Ca2I2O (space group Cmmm) | MACE-MPA-0+D3(BJ) (machine-learned potential) | volume: 25.8 Å³/atom
In3Ir (space group P42/mnm) | PBEsol | energy of formation: -0.12 eV/atom
Fe4Co (space group R-3m), -3.6% biaxial strain in the (0001) plane | PBEsol (remark: doubtful) | volume: 9.3 Å³/atom
Ni3In2 (space group R-3m), +1.2% shear strain between [11-20] and [1-100] | PBE | mean distance to the nearest neighbour: 2.601 Å | shortest distance from In to its first shell of neighbours: 2.635 Å | longest distance from In to its first shell of neighbours: 2.729 Å
CdHg3S3Se3Zn2 (space group P31m) | PBEsol | volume: 24.7 Å³/atom
ZrGa2-type Al2Ti, +2.25% strain along [001], no Poisson relaxation | WC | density of states within about 0.2 eV of the Fermi level: 0.446 states/eV per atom
half-Heusler HfNiSi | SevenNet-0 (machine-learned potential) | shear modulus (Hill average): 45.04 GPa | Young's modulus (Hill average): 123.0 GPa | elastic constant C11: 226.8 GPa | elastic constant C12: 114.9 GPa | elastic constant C44: 38.94 GPa | Poisson's ratio (Hill average): 0.365
CdO2Sn (space group P21/m), at p = 2 GPa | r2SCAN | volume: 16.6 Å³/atom
YAlN2 (space group P3m1) | PBE0 | computed smallest direct gap: 4.325 eV
N2WZr (space group P-6m2), uniaxial strain ∥ [0001]: +2% | PBE | lattice constant a: 2.958 Å | lattice constant c: 5.899 Å | density: 11.26 g/cm³ | mean distance to the nearest neighbour: 2.202 Å | shortest distance from W to its first shell of neighbours: 2.144 Å | longest distance from W to its first shell of neighbours: 2.144 Å
Sn4S2SeTe, sheet, on the lattice of Ge4S2SeTe | PBEsol (remark: doubtful) | electron affinity: 3.36 eV
rock-salt KCl (space group Fm-3m) | optB88-vdW | computed band gap: 5.28 eV; vs measured: band gap 8.5 eV (NaCl structure, approximate value)
CuF6GaK2 (space group Fm-3m), at p = 3 GPa | PBEsol (remark: doubtful) | computed band gap: 0.14 eV
La2Mn2O7 (space group Fd-3m) | LDA+U | mean electron mass: 0.89 m_e
Ba2TiRuO6 (space group P4/mmm), -1% biaxial strain in the (001) plane | PBEsol | strain normal to the (001) plane: 0.699 %
cobalt (space group Fd-3m) | LDA (remark: doubtful) | density: 9.333 g/cm³; vs measured: Co (α, hcp, P63/mmc): density 8.7 g/cm³
ordered Mg0.75Zn0.25O (space group Pm-3m) | AM05 | energy of formation: -2.43 eV/atom
Ge2NbSb (space group P3m1) | rSCAN (remark: doubtful: it includes the strain energy of another functional's geometry) | energy of formation: 0.27 eV/atom
ordered Ta0.25Nb0.75N (space group Pmmm) | PBEsol | lattice constant a: 3.096 Å | lattice constant b: 4.380 Å | lattice constant c: 6.193 Å | density: 10.20 g/cm³ | mean distance to the nearest neighbour: 2.176 Å
ScY2AlO6 (space group R3) | r2SCAN | computed band gap: 4.96 eV
SnSi7C4Ge4 (space group P3m1) | r2SCAN (remark: doubtful: it includes the strain energy of another functional's geometry) | energy of formation: 0.31 eV/atom
As3Pd2RuV3 (space group Cm) | PBE | lattice constant a: 12.96 Å | lattice constant b: 7.607 Å | lattice constant c: 6.381 Å | β of the conventional cell: 119.4 °
ordered AlAs0.5Sb0.5 (space group Cm), ordered, space group Cm, 61% unlike pairs | PBEsol | energy relative to the Cm order with 44% unlike pairs: -9.586 meV/atom
N2SZr2 (space group P-3m1), biaxial ε_∥ = -1.2%, (11-20) plane | HSE06@PBE | computed smallest direct gap: 2.777 eV
barium indium niobate (space group P4/mmm) | PBE | volume: 14.8 Å³/atom
CdHgMgSe3 (space group P3m1) | r2SCAN | mean electron mass: 0.08 m_e
Co2Ga5Ru3 (space group R-3m), biaxial ε_∥ = -1.5%, (0001) plane | PBE | lattice constant a: 4.136 Å | lattice constant c: 26.25 Å | density: 9.859 g/cm³ | mean distance to the nearest neighbour: 2.516 Å | shortest distance from Co to its first shell of neighbours: 2.489 Å | longest distance from Co to its first shell of neighbours: 2.931 Å
silver subfluoride (Ag2F) (space group P-3m1) | PBEsol | density of states within about 0.2 eV of the Fermi level: 0.131 states/eV per atom
Ca2MnO6Ti (space group P4/mmm) | LDA (remark: not the ground state) | computed band gap: 0.00 eV
AlAuZn (space group F-43m) | PBE | energy of formation: -0.29 eV/atom
AlInO6Sc2 (space group R3) | LDA | hole mass (harmonic mean over directions): 1.624 m_e
ordered CdSe0.4Te0.6 (space group I-4m2) | PBEsol | hole mass (harmonic mean over directions): 0.143 m_e